SiC (space group P63/mmc, no. 194) by DFT-PBE (remark: doubtful: it includes the strain energy of another functional's geometry) → energy per atom referenced to the P3m1 structure 792.8 meV/atom